- monoclinic YAl3O6 (C2/m): DFT-PBEsol average electron effective mass 0.39 m₀
- cubic PbTiO3 (Pm-3m): DFT-PBEsol calculated energy gap 1.61 eV
- rhombohedral Zn2GaAl3O8 (R-3m): DFT-PBEsol (remark: without LO-TO splitting) maximum zone-center phonon frequency (no LO-TO splitting) 734 cm-1
- monoclinic Hf2GeSiO8 (C2/m): DFT-PBE mean distance between the hafnium site and the 6 closest atoms 2.071 Å